r2SCAN gives an O atom (bonded to 4 Zn at 1.93 to 2.22 Å) in amorphous ternary oxide containing gallium and zinc in a mole ratio of 1 to 5 (quenched structure 5, no defects) (remark: such values missed their lab check; a learned potential made the glass) a ¹⁷O quadrupole coupling C_Q (eQV_zz/h) of -2.56 MHz and a η$_Q$ of 0.36. HSE06 on r²SCAN geometries gives an O atom (bonded to 3 In and 1 Zn at 1.98 to 2.27 Å) in amorphous In-Ga-Zn-O (In:Ga:Zn = 2:1:3) (quenched structure 5, no defects) (remark: such values missed their lab check; a learned potential made the glass) a ¹⁷O quadrupole coupling C_Q (eQV_zz/h) of -2.67 MHz. HSE06 on r²SCAN geometries gives an O atom (bonded to 4 Zn; 2.74 Å from the defect) at interstitial H (charge -1; as H on metal; nearest metals Zn at 1.6 Å, Zn at 1.8 Å, Ga at 2.5 Å, Zn at 3.1 Å and Zn at 3.3 Å) in amorphous In-Ga-Zn-O (In:Ga:Zn = 1:3:6) (remark: such values missed their lab check; a learned potential made the glass; usually not the lowest form at this charge; the sign means little, as η is near 1) a ¹⁷O quadrupole coupling C_Q (eQV_zz/h) of -1.28 MHz. r2SCAN predicts that an O atom (bonded to 1 In and 3 Zn; 3.51 Å from the defect) at interstitial H (charge -1; as a hydroxyl; nearest metals Zn at 2.5 Å, Zn at 2.6 Å, Zn at 2.6 Å, Zn at 2.7 Å and In at 2.7 Å) in amorphous In-Zn oxide (In:Zn = 1:5) (remark: such values missed their lab check; a learned potential made the glass; it may ionize in a larger cell; metals trap two of the electrons, and in HSE06 such forms are almost never as stable as charge +1; includes a lasting rearrangement of the glass) has a ¹⁷O quadrupole coupling C_Q (eQV_zz/h) of 1.81 MHz and a η$_Q$ of 0.76.